{"compound": "barium nickel tin oxide (BaNi2Sn2O7)", "space_group": "I4/mmm", "method": "r²SCAN", "remark": "not the ground state", "largest spin moment on one atom [μB]": 1.695}
{"compound": "ferroelectric lithium tantalate", "space_group": "R3c", "system": "Nb incorporated on the Li sublattice (NbLi), site fraction 1/8", "method": "vdW-DF2", "net spin moment of the cell [μB]": 1.997, "largest spin moment on one atom [μB]": 1.027}
{"compound": "Pd4Ag2Cu3", "space_group": "C2/m", "system": "neutral Ag vacancy, 36-atom cell, from the pure elements", "method": "PET-OMAD-S (machine-learned potential)", "formation energy [eV]": 1.44}
{"compound": "GdCd3 intermetallic", "space_group": "P6_3/mmc", "system": "(0001) face, 7.4 Å thick film", "method": "GGA-PBEsol", "remark": "doubtful", "density of states within about 0.2 eV of the Fermi level [states/eV per atom]": 1.184}
{"compound": "ZrPd2Cu intermetallic", "space_group": "I4/mmm", "system": "(100) face, 3.9 Å thick film", "method": "r2SCAN+rVV10", "remark": "doubtful", "density of states within about 0.2 eV of the Fermi level [states/eV per atom]": 1.010}
{"compound": "barium tin oxide (BaSn2O3)", "space_group": "Cmcm", "method": "DFT-LDA", "calculated band gap [eV]": 0.69}
{"compound": "MoFePt14", "space_group": "P4/mmm", "system": "neutral Mo-on-Pt antisite (site 3 of 5), 32-atom cell, from the pure elements", "method": "r2SCAN+rVV10", "remark": "doubtful: it includes the strain energy of another functional's geometry", "formation energy [eV]": -0.98}
{"compound": "(001) AgGaOS surface", "space_group": "P2_1/c", "system": "11.6 Å thick film", "method": "HISS", "calculated band gap [eV]": 3.15}
{"compound": "InGa2B2As5", "space_group": "R3m", "system": "Al incorporated on the B sublattice (AlB) (site 2 of 2), site fraction 1/8", "method": "SOGGA", "remark": "doubtful: it includes the strain energy of another functional's geometry", "substitution energy [eV]": -1.72}
{"compound": "In2CoNiSb2", "system": "(11-20) film, about 9 Å thick ({110} on the underlying cubic axes)", "method": "WC", "work function [eV]": 4.36}
{"compound": "Ga3BN3P", "space_group": "P3m1", "system": "neutral vacancy on the P sublattice (VP), 32-atom host supercell, chemical potentials taken from the elemental phases", "method": "PET-OMat-S (machine-learned potential)", "formation energy [eV]": 3.36}
{"compound": "MnCuGa intermetallic", "space_group": "P6_3/mmc", "method": "r²SCAN", "density of states within about 0.4 eV of the Fermi level [states/eV per atom]": 0.470, "spin polarisation near the Fermi level [%]": -39.58, "largest spin moment on one atom [μB]": 3.415}
{"compound": "WMoSeTe3", "system": "neutral Mo-on-W antisite defect (MoW) in a sheet, supercell size: 36 atoms", "method": "GGA-PBEsol", "remark": "doubtful", "ionization energy [eV]": 5.06}
{"compound": "AcAt3", "system": "(0001) film, thickness t ≈ 12 Å", "method": "sX-LDA", "ionization energy [eV]": 6.29}
{"compound": "Ta2WCo5 intermetallic", "space_group": "Pmmm", "method": "r²SCAN", "calculated band gap [eV]": 0.00}
{"compound": "WRh3 intermetallic", "space_group": "I4/mmm", "method": "MACE-MPA-0 (machine-learned potential)", "lowest optical phonon at the zone centre (negative if imaginary) [cm⁻¹]": 97.98}